Relaxed structures from a DFT study of these cases:
- V on Si's site with added H near the interface of nitrided SiO2 on the polar faces of 4H-SiC
- V on Si's site near the interface of nitrided SiO2 on the polar faces of 4H-SiC

They can include metastable forms and reference structures, such as a clean host or a free molecule. Learned potentials proposed many of the starting structures, and made any amorphous part.

A periodic cell (C83H4N13O62Si121V), relaxed in r2SCAN:
284
Lattice="11.0972 0 0 -0.4268 11.089 0 -0.4669 -0.38 26.8402" pbc="T T T"
C 7.98 0.703 0.545
C 2.02 2.06 0.715
C 3.28 7.29 0.695
C 0.203 7.95 0.687
C 10.123 2.941 0.797
C 6.335 6.517 0.757
N 4.999 1.379 0.923
C 1.209 5.06 0.863
N 8.368 8.787 0.888
N 5.4 9.567 0.867
N 2.444 10.251 0.942
N 10.537 10.972 0.898
N 7.088 3.609 0.971
N 4.187 4.286 0.973
N 9.244 5.826 1.007
Si 9.722 1.137 1.308
Si 5.021 7.854 1.281
Si 1.988 8.552 1.332
Si 10.04 9.29 1.295
Si 7.098 10.009 1.255
Si 1.57 0.325 1.36
Si 6.675 1.904 1.351
Si 3.751 2.59 1.361
Si 0.757 3.334 1.425
Si 8.77 4.137 1.43
Si 5.835 4.778 1.436
Si 2.938 5.516 1.426
Si 8.043 7.078 1.405
Si 4.133 10.759 1.361
Si -0.165 6.252 1.465
C 1.572 0.379 3.249
C 9.677 1.135 3.213
C 6.704 1.858 3.242
C 4.988 7.774 3.199
C 1.987 8.498 3.229
C 10.119 9.24 3.21
C 7.123 10.03 3.186
C 4.137 10.734 3.249
C 3.707 2.593 3.258
C 0.739 3.336 3.291
C 8.824 4.09 3.297
C 5.849 4.83 3.302
C 2.877 5.565 3.294
C -0.126 6.29 3.316
C 7.974 7.059 3.28
Si 8.831 10.488 3.846
Si 6.271 0.141 3.877
Si 3.282 0.871 3.889
Si 0.293 1.606 3.882
Si 8.401 2.354 3.889
Si 5.421 3.091 3.897
Si 2.448 3.831 3.911
Si 10.539 4.564 3.919
Si 7.55 5.33 3.922
Si 4.577 6.064 3.906
Si 1.585 6.787 3.906
Si 9.683 7.54 3.906
Si 6.693 8.299 3.862
Si 3.705 9.007 3.863
Si 0.715 9.739 3.871
C 6.272 0.139 5.78
C 3.285 0.874 5.783
C 0.293 1.609 5.774
C 8.407 2.353 5.782
C 5.429 3.096 5.786
C 2.442 3.836 5.794
C 10.539 4.573 5.797
C 7.55 5.327 5.803
C 4.574 6.065 5.795
C 1.581 6.789 5.796
C 9.681 7.539 5.793
C 6.689 8.284 5.772
C 3.705 9.005 5.772
C 0.72 9.736 5.77
C 8.83 10.481 5.755
Si 1.574 0.371 6.387
Si 9.684 1.111 6.393
Si 6.702 1.861 6.415
Si 3.725 2.603 6.403
Si 0.725 3.341 6.395
Si 8.825 4.087 6.406
Si 5.845 4.826 6.423
Si 2.87 5.563 6.416
Si -0.135 6.306 6.409
Si 7.972 7.052 6.42
Si 4.988 7.786 6.42
Si 2.001 8.511 6.413
Si 10.111 9.26 6.411
Si 7.123 10 6.409
Si 4.138 10.731 6.407
C 1.577 0.368 8.273
C 9.684 1.108 8.275
C 6.702 1.865 8.304
C 3.733 2.607 8.282
C 0.721 3.347 8.274
C 8.819 4.092 8.279
C 5.841 4.823 8.313
C 2.872 5.562 8.298
C -0.141 6.311 8.288
C 7.974 7.048 8.314
C 4.986 7.781 8.314
C 1.998 8.507 8.311
C 10.114 9.262 8.308
C 7.122 9.997 8.305
C 4.139 10.73 8.306
Si 2.025 2.098 8.842
Si -0.126 -0.103 8.941
Si 7.98 0.632 8.941
Si 4.996 1.37 8.942
Si 10.084 2.841 8.865
Si 7.124 3.595 8.939
Si 1.156 5.099 8.89
Si 9.259 5.808 8.935
Si 8.406 8.775 8.948
Si 2.43 10.229 8.92
Si 4.139 4.327 8.959
Si 6.265 6.548 8.95
Si 3.282 7.28 8.959
Si 0.284 8.024 8.952
Si 5.416 9.498 8.958
C 2.046 2.145 10.688
C 10.075 2.84 10.716
C -0.149 -0.104 10.835
C 7.979 0.638 10.839
C 5.004 1.374 10.833
C 7.132 3.601 10.836
C 1.154 5.114 10.756
C 9.263 5.804 10.838
C 6.266 6.545 10.847
C 8.407 8.776 10.844
C 2.455 10.174 10.819
C 4.143 4.323 10.869
C 3.273 7.268 10.87
C 0.269 8.018 10.863
C 5.409 9.491 10.859
Si 0.706 3.353 11.158
Si 9.701 1.145 11.448
Si 8.854 4.068 11.444
Si 7.98 7.048 11.448
V 1.681 0.438 11.524
Si 6.698 1.878 11.454
Si 3.703 2.576 11.509
Si 5.858 4.822 11.489
Si 2.842 5.533 11.5
Si -0.134 6.28 11.496
Si 4.981 7.757 11.504
Si 1.968 8.473 11.508
Si 10.112 9.284 11.493
Si 7.115 10.002 11.468
Si 4.132 10.748 11.501
H 3.139 0.865 12.174
C 0.744 3.307 12.885
C 9.715 1.17 13.342
C 6.679 1.884 13.328
C 7.993 7.055 13.314
C 3.695 2.645 13.429
C 8.898 4.049 13.363
C 5.905 4.833 13.405
C 2.817 5.507 13.436
C -0.134 6.25 13.449
C 4.964 7.718 13.427
C 1.961 8.487 13.392
C 10.107 9.305 13.404
C 7.114 10.007 13.357
C 4.154 10.694 13.396
C 1.562 0.407 13.65
Si 0.342 1.829 13.934
Si 8.402 2.358 13.938
Si 2.213 3.742 13.912
Si -0.379 4.38 13.904
Si 7.658 5.33 13.936
Si 6.263 0.154 13.975
Si 3.333 0.889 14.031
Si 5.429 3.136 14.021
Si 9.668 7.578 13.973
Si 6.695 8.262 13.985
Si 3.685 8.977 13.956
Si 8.805 10.551 13.96
Si 4.548 5.96 14.066
Si 1.56 6.728 14.098
Si 0.703 9.733 14.119
C 0.719 3.321 15.204
H 6.707 8.254 15.466
O 8.407 2.194 15.58
O 7.943 5.444 15.553
O 3.481 8.918 15.579
O 8.576 10.739 15.599
N 6.327 0.409 15.718
O 3.676 0.977 15.663
O 4.546 5.673 15.708
N 9.5 7.761 15.688
N 5.413 3.108 15.782
N 1.624 6.775 15.88
N 0.73 9.398 15.861
Si 7.947 0.757 16.214
Si 5.087 1.469 16.322
H 0.691 3.3 16.293
Si 2.13 8.413 16.322
Si 8.981 6.305 16.448
O 10.35 5.426 16.719
Si -0.632 8.754 16.731
Si 5.015 4.495 16.75
Si 0.604 6.235 17.197
O 6.116 5.178 17.737
O 7.945 0.872 17.794
O 3.912 3.926 17.84
O 8.227 6.76 17.773
O 0.019 7.659 17.754
O 2.595 8.388 17.848
O 4.94 1.525 17.942
O 9.741 9.666 17.857
Si 6.874 6.351 18.543
O 1.158 5.637 18.623
O 5.963 7.683 18.7
O 0.288 0.63 18.826
Si 4.003 2.588 18.766
O 2.526 1.971 18.971
Si 10.008 10.461 19.234
Si 7.629 0.39 19.295
O 6.036 10.344 19.339
Si 2.473 8.838 19.38
O 2.078 10.404 19.384
Si 1.727 0.725 19.572
O 9.01 -0.232 19.82
Si 5.542 8.84 19.754
O 7.429 5.813 19.956
Si 0.681 6.363 20.037
O 3.954 8.772 20.014
O 10.14 6.213 20.129
O 1.437 7.821 20.115
O 7.407 1.739 20.153
O 4.619 2.823 20.234
O -0.377 9.794 20.57
Si 8.802 5.523 20.766
O 8.923 3.895 20.882
O 1.414 0.855 21.172
O 6.236 8.443 21.153
Si 7.916 2.71 21.358
O 1.188 5.633 21.399
Si 5.123 2.618 21.752
Si 0.207 10.665 21.834
O 6.544 3.381 21.925
O 5.427 1.071 22.154
O 8.571 6.146 22.23
O 7.585 10.429 22.173
O 8.654 1.835 22.509
Si 6.599 9.205 22.515
O 10.523 0.035 22.78
O 3.979 3.118 22.764
O 1.262 9.899 22.8
Si 8.969 0.325 23.009
Si 1.288 5.776 23.001
O 5.296 9.805 23.252
O 2.341 6.92 23.443
Si 5.271 0.236 23.533
Si 7.723 6.613 23.501
O 7.329 8.166 23.471
O 1.825 4.372 23.566
O 6.391 5.706 23.667
O -0.105 6.128 23.733
O 3.712 0.227 23.875
Si 3.18 3.66 24.048
Si 2.031 10.355 24.16
O 8.623 0.01 24.578
O 4.583 7.317 24.695
O 6.136 0.865 24.773
O 4.196 4.679 24.79
Si 5.292 5.862 24.831
O 8.628 6.533 24.818
Si 2.986 7.522 24.789
O 2.568 9.057 24.935
O 1.497 0.128 25.125
O 2.645 2.529 25.075
Si 10.12 6.051 25.095
O -0.061 2.157 25.206
O 8.261 2.368 25.348
Si 7.595 0.865 25.512
O 9.977 4.468 25.46
Si 1.416 1.65 25.68
Si 9.727 2.91 25.818
O 2.521 6.699 26.118
O -0.291 7.146 26.117
O 6.129 5.867 26.207
H 0.789 4.686 26.614

A periodic cell (C83H4N13O62Si121V), relaxed in r2SCAN:
284
Lattice="11.0972 0 0 -0.4268 11.089 0 -0.4669 -0.38 26.8402" pbc="T T T"
C 7.977 0.702 0.536
C 2.016 2.059 0.71
C 3.276 7.288 0.689
C 0.199 7.949 0.68
C 10.12 2.94 0.789
C 6.331 6.517 0.75
N 4.994 1.377 0.915
C 1.206 5.059 0.857
N 8.364 8.787 0.88
N 5.395 9.566 0.859
N 2.439 10.25 0.935
N 10.533 10.971 0.89
N 7.083 3.609 0.963
N 4.182 4.285 0.967
N 9.24 5.825 0.999
Si 7.093 10.008 1.246
Si 9.719 1.136 1.3
Si 6.67 1.903 1.341
Si 5.017 7.853 1.275
Si 1.984 8.551 1.326
Si 10.036 9.289 1.288
Si 1.566 0.324 1.354
Si 3.747 2.589 1.355
Si 0.753 3.333 1.419
Si 8.766 4.137 1.422
Si 5.831 4.778 1.429
Si 2.934 5.515 1.421
Si 8.038 7.077 1.398
Si 4.128 10.758 1.354
Si -0.168 6.25 1.458
C 1.567 0.378 3.242
C 9.671 1.134 3.204
C 6.697 1.856 3.233
C 4.982 7.773 3.193
C 1.982 8.497 3.223
C 10.114 9.238 3.201
C 7.117 10.029 3.177
C 4.131 10.733 3.242
C 3.702 2.592 3.252
C 0.734 3.335 3.285
C 8.819 4.089 3.289
C 5.844 4.829 3.295
C 2.871 5.564 3.289
C -0.13 6.287 3.308
C 7.968 7.057 3.271
Si 8.825 10.487 3.836
Si 6.265 0.14 3.87
Si 3.277 0.869 3.882
Si 0.288 1.605 3.874
Si 8.393 2.354 3.878
Si 5.415 3.09 3.89
Si 2.442 3.829 3.905
Si 10.535 4.562 3.913
Si 7.545 5.329 3.914
Si 4.572 6.063 3.9
Si 1.58 6.786 3.902
Si 9.678 7.536 3.895
Si 6.688 8.298 3.853
Si 3.699 9.006 3.858
Si 0.711 9.738 3.864
C 8.823 10.479 5.742
C 6.263 0.138 5.774
C 3.28 0.874 5.776
C 0.287 1.608 5.765
C 8.395 2.354 5.769
C 5.42 3.095 5.779
C 2.436 3.834 5.79
C 10.534 4.57 5.791
C 7.543 5.325 5.795
C 4.567 6.064 5.79
C 1.576 6.79 5.793
C 9.675 7.532 5.779
C 6.682 8.282 5.764
C 3.699 9.004 5.768
C 0.715 9.734 5.761
Si 1.571 0.37 6.38
Si 9.672 1.114 6.374
Si 6.693 1.861 6.407
Si 3.718 2.6 6.399
Si 0.721 3.337 6.393
Si 8.819 4.085 6.397
Si 5.839 4.824 6.415
Si 2.864 5.563 6.412
Si -0.141 6.303 6.402
Si 7.966 7.049 6.409
Si 4.982 7.785 6.414
Si 1.996 8.513 6.414
Si 10.103 9.252 6.391
Si 7.116 9.998 6.398
Si 4.129 10.73 6.406
C 9.668 1.112 8.248
C 1.574 0.368 8.262
C 6.69 1.864 8.3
C 3.725 2.604 8.279
C 0.719 3.342 8.274
C 8.813 4.09 8.271
C 5.835 4.822 8.307
C 2.865 5.562 8.295
C -0.145 6.309 8.281
C 7.968 7.045 8.304
C 4.979 7.78 8.31
C 1.993 8.511 8.316
C 10.104 9.25 8.277
C 7.113 9.995 8.296
C 4.127 10.729 8.309
Si -0.141 -0.109 8.884
Si 7.972 0.631 8.924
Si 4.984 1.367 8.939
Si 2.02 2.091 8.856
Si 10.08 2.838 8.855
Si 7.118 3.594 8.931
Si 4.132 4.325 8.947
Si 1.149 5.096 8.889
Si 9.255 5.806 8.926
Si 6.261 6.548 8.942
Si 0.278 8.024 8.943
Si 8.401 8.773 8.931
Si 5.407 9.498 8.949
Si 2.417 10.235 8.947
Si 3.275 7.28 8.959
C -0.178 -0.109 10.748
C 2.045 2.151 10.703
C 10.073 2.839 10.709
C 7.964 0.639 10.823
C 4.981 1.368 10.842
C 7.127 3.599 10.828
C 1.148 5.117 10.756
C 9.26 5.803 10.83
C 6.266 6.546 10.84
C 8.402 8.775 10.829
C 4.141 4.327 10.862
C 3.271 7.262 10.87
C 0.267 8.02 10.856
C 5.404 9.487 10.855
C 2.437 10.183 10.86
Si 0.71 3.352 11.159
Si 9.688 1.139 11.419
Si 6.691 1.877 11.447
Si 8.855 4.066 11.435
Si 7.981 7.048 11.438
V 1.614 0.452 11.54
Si 3.709 2.604 11.49
Si 5.86 4.825 11.481
Si 2.836 5.537 11.496
Si -0.135 6.284 11.489
Si 4.978 7.752 11.5
Si 1.97 8.479 11.508
Si 10.106 9.286 11.468
Si 7.116 10.002 11.458
Si 4.137 10.733 11.496
H 0.419 0.209 12.442
C 0.749 3.297 12.889
C 9.736 1.165 13.328
C 6.694 1.884 13.319
C 8.005 7.06 13.305
C 7.124 10.009 13.35
C 3.701 2.61 13.406
C 8.907 4.05 13.356
C 5.91 4.835 13.394
C 2.827 5.501 13.432
C -0.126 6.252 13.442
C 4.972 7.722 13.423
C 1.969 8.484 13.398
C 10.134 9.32 13.395
C 4.152 10.713 13.391
C 1.643 0.425 13.739
Si 8.421 2.357 13.926
Si 2.221 3.738 13.906
Si -0.367 4.382 13.901
Si 7.668 5.332 13.928
Si 8.822 10.55 13.949
Si 6.278 0.16 13.969
Si 0.374 1.831 13.97
Si 5.442 3.133 14.006
Si 9.685 7.586 13.965
Si 6.705 8.264 13.978
Si 3.689 8.979 13.954
Si 3.371 0.892 14.105
Si 4.556 5.963 14.059
Si 1.568 6.724 14.096
Si 0.736 9.745 14.149
C 0.734 3.343 15.211
O 7.949 5.449 15.545
H 6.717 8.258 15.459
O 8.438 2.192 15.568
O 3.492 8.918 15.579
O 8.605 10.735 15.591
N 6.363 0.415 15.714
O 3.732 0.992 15.716
O 4.557 5.681 15.701
N 9.515 7.764 15.681
N 5.441 3.122 15.768
N 1.633 6.761 15.879
N 0.751 9.383 15.882
Si 7.985 0.755 16.206
Si 5.152 1.49 16.341
H 0.716 3.335 16.3
Si 2.148 8.394 16.327
Si 8.989 6.309 16.439
Si 5.03 4.505 16.74
O 10.352 5.423 16.715
Si -0.617 8.746 16.737
Si 0.61 6.224 17.196
O 6.127 5.185 17.731
O 7.977 0.877 17.786
O 3.925 3.927 17.824
O 8.235 6.769 17.763
O 0.026 7.647 17.759
O 2.624 8.345 17.849
O 9.752 9.661 17.858
O 5.017 1.56 17.96
Si 6.884 6.359 18.535
O 1.162 5.623 18.622
O 5.971 7.69 18.687
O 0.304 0.631 18.817
Si 4.031 2.597 18.762
O 2.565 1.946 18.94
Si 10.022 10.464 19.23
Si 7.646 0.397 19.286
O 6.053 10.35 19.324
O 2.083 10.384 19.348
Si 2.491 8.821 19.372
Si 1.752 0.712 19.549
Si 5.558 8.847 19.744
O 9.027 -0.221 19.817
O 7.438 5.821 19.947
Si 0.689 6.357 20.034
O 3.97 8.78 20.014
O 7.414 1.745 20.145
O 10.147 6.216 20.127
O 1.453 7.81 20.114
O 4.615 2.85 20.238
O -0.364 9.797 20.565
Si 8.807 5.528 20.761
O 8.928 3.9 20.875
O 6.261 8.45 21.138
O 1.451 0.845 21.152
Si 7.921 2.716 21.351
O 1.191 5.625 21.397
Si 5.126 2.629 21.751
Si 0.225 10.671 21.823
O 6.551 3.388 21.921
O 5.427 1.078 22.142
O 8.572 6.149 22.225
O 7.604 10.431 22.169
O 8.657 1.842 22.504
Si 6.614 9.209 22.503
O 10.54 0.06 22.761
O 3.985 3.124 22.768
O 1.267 9.9 22.797
Si 8.984 0.334 23.002
Si 1.289 5.775 22.998
O 5.303 9.809 23.227
O 2.341 6.92 23.438
Si 5.277 0.237 23.518
Si 7.723 6.615 23.495
O 7.332 8.169 23.465
O 1.826 4.372 23.567
O 6.389 5.71 23.66
O -0.105 6.127 23.726
O 3.718 0.226 23.868
Si 3.182 3.663 24.05
Si 2.036 10.357 24.156
O 8.639 0.016 24.571
O 4.583 7.321 24.689
O 6.145 0.86 24.758
O 4.196 4.683 24.791
Si 5.292 5.866 24.826
O 8.628 6.532 24.812
Si 2.985 7.523 24.784
O 2.569 9.058 24.931
O 1.5 0.13 25.118
O 2.647 2.53 25.074
Si 10.12 6.05 25.088
O -0.06 2.158 25.2
O 8.261 2.37 25.34
Si 7.601 0.864 25.502
O 9.977 4.468 25.453
Si 1.416 1.651 25.675
Si 9.727 2.91 25.811
O 2.519 6.699 26.112
O -0.292 7.146 26.11
O 6.13 5.871 26.201
H 0.786 4.684 26.607

A periodic cell (C83H4N13O62Si121V), relaxed in r2SCAN:
284
Lattice="11.0972 0 0 -0.4268 11.089 0 -0.4669 -0.38 26.8402" pbc="T T T"
C 7.982 0.7 0.542
C 2.022 2.057 0.714
C 3.282 7.286 0.695
C 0.204 7.945 0.687
C 10.125 2.937 0.797
C 6.337 6.513 0.756
N 5 1.375 0.923
C 1.211 5.056 0.865
N 8.37 8.783 0.887
N 5.401 9.563 0.866
N 2.444 10.247 0.941
N 10.538 10.968 0.898
N 7.09 3.606 0.971
N 4.188 4.282 0.973
N 9.246 5.821 1.007
Si 9.724 1.133 1.308
Si 6.676 1.9 1.349
Si 5.022 7.85 1.281
Si 1.989 8.548 1.333
Si 10.041 9.285 1.296
Si 7.099 10.004 1.253
Si 1.571 0.322 1.36
Si 3.752 2.586 1.362
Si 0.759 3.33 1.426
Si 8.772 4.133 1.431
Si 5.837 4.775 1.436
Si 2.94 5.512 1.427
Si 8.045 7.073 1.405
Si 4.134 10.755 1.361
Si -0.163 6.247 1.467
C 1.572 0.376 3.249
C 9.678 1.131 3.212
C 6.704 1.853 3.241
C 4.988 7.769 3.198
C 1.986 8.494 3.231
C 10.12 9.235 3.211
C 7.124 10.025 3.184
C 4.136 10.73 3.248
C 3.706 2.589 3.258
C 0.74 3.331 3.293
C 8.826 4.085 3.299
C 5.85 4.826 3.303
C 2.877 5.561 3.295
C -0.124 6.284 3.318
C 7.976 7.053 3.279
Si 8.832 10.484 3.845
Si 6.271 0.137 3.876
Si 3.281 0.867 3.89
Si 0.294 1.602 3.884
Si 8.401 2.35 3.888
Si 5.42 3.087 3.897
Si 2.447 3.826 3.914
Si 10.541 4.558 3.924
Si 7.552 5.324 3.923
Si 4.577 6.059 3.907
Si 1.585 6.783 3.91
Si 9.686 7.534 3.907
Si 6.694 8.292 3.858
Si 3.705 9.003 3.863
Si 0.716 9.736 3.873
C 6.27 0.134 5.777
C 3.284 0.871 5.784
C 0.292 1.605 5.776
C 8.405 2.348 5.782
C 5.424 3.091 5.785
C 2.44 3.831 5.798
C 10.542 4.566 5.804
C 7.553 5.318 5.805
C 4.572 6.057 5.797
C 1.581 6.787 5.802
C 9.685 7.53 5.795
C 6.689 8.274 5.766
C 3.705 9 5.771
C 0.721 9.735 5.772
C 8.83 10.476 5.753
Si 1.574 0.371 6.396
Si 9.682 1.108 6.393
Si 6.698 1.858 6.409
Si 3.721 2.598 6.408
Si 0.728 3.332 6.408
Si 8.829 4.078 6.411
Si 5.847 4.819 6.421
Si 2.866 5.558 6.423
Si -0.131 6.297 6.419
Si 7.974 7.044 6.418
Si 4.988 7.779 6.414
Si 2.001 8.511 6.419
Si 10.111 9.253 6.408
Si 7.121 9.991 6.398
Si 4.134 10.726 6.407
C 1.576 0.373 8.282
C 9.678 1.104 8.275
C 6.695 1.863 8.296
C 3.727 2.603 8.289
C 0.726 3.335 8.29
C 8.827 4.081 8.288
C 5.846 4.817 8.312
C 2.865 5.557 8.309
C -0.134 6.299 8.302
C 7.978 7.038 8.312
C 4.986 7.772 8.305
C 1.996 8.512 8.316
C 10.113 9.252 8.301
C 7.117 9.982 8.289
C 4.131 10.727 8.304
Si -0.128 -0.113 8.925
Si 7.964 0.619 8.911
Si 4.989 1.365 8.934
Si 2.025 2.094 8.887
Si 10.096 2.835 8.884
Si 7.131 3.588 8.94
Si 1.153 5.076 8.92
Si 9.264 5.798 8.942
Si 6.268 6.544 8.944
Si 8.405 8.765 8.939
Si 5.408 9.491 8.938
Si 4.144 4.326 8.95
Si 3.279 7.283 8.951
Si 0.287 8.017 8.954
Si 2.421 10.238 8.953
C 2.071 2.14 10.743
C 10.095 2.821 10.746
C -0.163 -0.137 10.814
C 7.946 0.614 10.791
C 4.988 1.367 10.83
C 7.147 3.592 10.842
C 1.155 5.074 10.802
C 9.271 5.791 10.847
C 6.273 6.544 10.841
C 8.401 8.761 10.836
C 5.398 9.479 10.838
C 4.161 4.339 10.858
C 3.27 7.279 10.852
C 0.276 8.009 10.863
C 2.428 10.223 10.855
Si 0.722 3.303 11.274
Si 9.662 1.106 11.388
Si 6.69 1.866 11.438
Si 7.986 7.036 11.446
Si 7.099 9.981 11.445
Si 3.734 2.617 11.478
Si 8.878 4.055 11.466
Si 5.877 4.825 11.484
Si 2.855 5.556 11.477
Si -0.122 6.273 11.505
Si 4.976 7.75 11.489
Si 1.975 8.506 11.499
Si 10.104 9.261 11.485
Si 4.13 10.73 11.471
V 1.554 0.468 11.586
C 0.77 3.27 13.03
C 9.453 1.036 13.203
C 6.653 1.882 13.31
C 8.007 7.046 13.312
C 7.059 9.95 13.335
C 3.721 2.638 13.386
C 8.94 4.032 13.404
C 5.927 4.837 13.397
C 2.868 5.565 13.387
C 4.962 7.721 13.413
C 1.964 8.503 13.384
C 10.116 9.309 13.396
C 4.154 10.711 13.362
C -0.113 6.261 13.455
C 1.656 0.427 13.621
H 10.379 1.243 13.814
Si 8.358 2.339 13.912
Si 2.325 3.852 13.892
Si 7.684 5.32 13.945
Si 3.683 8.989 13.938
Si 8.727 10.464 13.921
Si 6.26 0.147 13.955
Si 3.388 0.893 14.033
Si 5.438 3.139 13.999
Si -0.307 4.413 13.97
Si 4.576 5.978 14.048
Si 9.686 7.581 13.972
Si 6.68 8.23 13.975
Si 1.583 6.753 14.089
Si 0.723 9.766 14.115
Si 0.738 1.996 14.424
C 1.098 3.653 15.347
O 8.439 2.155 15.548
H 6.695 8.228 15.457
O 7.945 5.459 15.563
O 3.49 8.954 15.564
O 8.564 10.695 15.562
N 6.336 0.405 15.699
O 3.702 0.993 15.658
O 4.553 5.678 15.688
N 9.506 7.781 15.683
N 5.428 3.118 15.763
N 1.644 6.807 15.869
N 0.739 9.427 15.856
Si 7.964 0.727 16.191
Si 5.119 1.482 16.315
Si 2.142 8.443 16.313
H 1.21 3.738 16.427
Si 8.984 6.331 16.449
Si 5.027 4.505 16.734
O 10.353 5.451 16.711
Si -0.622 8.777 16.72
Si 0.619 6.256 17.179
O 6.125 5.191 17.722
O 0.034 7.68 17.739
O 7.96 0.852 17.771
O 3.928 3.931 17.826
O 8.228 6.789 17.773
O 2.614 8.408 17.837
O 9.752 9.686 17.849
O 4.965 1.537 17.933
Si 6.876 6.363 18.537
O 1.165 5.652 18.609
O 5.955 7.687 18.696
O 0.291 0.652 18.827
Si 4.018 2.594 18.756
O 2.539 1.976 18.948
Si 10.016 10.476 19.23
Si 7.637 0.391 19.278
O 6.04 10.349 19.327
Si 2.479 8.851 19.37
O 2.079 10.416 19.368
Si 1.735 0.739 19.563
Si 5.543 8.848 19.75
O 9.015 -0.228 19.814
O 7.434 5.818 19.945
Si 0.686 6.375 20.025
O 3.955 8.789 20.015
O 7.415 1.747 20.128
O 10.143 6.221 20.117
O 1.441 7.833 20.101
O 4.622 2.824 20.228
O -0.367 9.811 20.564
Si 8.807 5.527 20.755
O 8.93 3.899 20.864
O 6.242 8.451 21.145
O 1.433 0.867 21.165
Si 7.921 2.714 21.338
O 1.191 5.648 21.39
Si 5.13 2.62 21.745
Si 0.219 10.681 21.828
O 6.551 3.386 21.907
O 5.439 1.074 22.147
O 8.575 6.142 22.222
O 7.602 10.426 22.167
O 8.653 1.838 22.493
Si 6.611 9.207 22.509
O 10.534 0.056 22.771
O 3.989 3.118 22.761
O 1.269 9.909 22.794
Si 8.977 0.333 23.001
Si 1.293 5.78 22.993
O 5.309 9.809 23.246
O 2.346 6.921 23.441
Si 5.281 0.239 23.527
O 1.832 4.371 23.546
Si 7.728 6.609 23.495
O 7.335 8.163 23.461
O 6.395 5.704 23.664
O -0.099 6.125 23.73
O 3.721 0.229 23.867
Si 3.184 3.662 24.041
Si 2.039 10.359 24.155
O 8.63 0.017 24.57
O 4.588 7.318 24.693
O 6.142 0.868 24.769
O 4.197 4.681 24.784
Si 5.295 5.862 24.828
O 8.634 6.529 24.811
Si 2.99 7.523 24.787
O 2.574 9.059 24.927
O 1.506 0.13 25.121
O 2.645 2.534 25.07
Si 10.126 6.049 25.092
O -0.058 2.155 25.205
O 8.265 2.37 25.346
Si 7.601 0.866 25.509
O 9.983 4.466 25.459
Si 1.42 1.651 25.678
Si 9.731 2.909 25.819
O 2.523 6.702 26.117
O -0.29 7.143 26.117
O 6.13 5.864 26.206
H 0.789 4.682 26.615
